Calculated properties

Task: estimate the TASK result for Ga-on-Hf substitutional defect near the amorphous HfO2/amorphous In3GaZn2O8 heterointerface (a-HfO2 side, 2.0 Å from interface 2, site with 7 O nearest neighbors) (remark: one site in one model; involves a charge at which the stack's own anions bond to each other; the same calculation in HSE06 missed its lab check).
Answer: trap energy ET − EV for the +1/-1 transition, with respect to the a-In3GaZn2O8 valence band 0.25 eV